Simulation summary

crystal; symmetry; method; calculated band gap Eg [eV]
RbBrO₃; R3m; DFT (r2SCAN); 4.39
K₂Li₃InO₄; P2₁/c; hybrid DFT (HSE06); 4.16
RaGaSiH; P6₃mc; hybrid DFT (HSE06); 0.77
Ac₂Hg₂InGa₅; P4̄m2; DFT (PBEsol); 0.00
AuGaGeSe4; I-4; r²SCAN+rVV10; 1.08
K2Zn(TeO3)2; R-3m; DFT (r2SCAN); 4.20
Cs₂HfSeS₂; Cmcm; hybrid DFT (HSE06); 2.79
La₂Be₂GeO₇; P4̄2₁m; DFT (r2SCAN); 4.90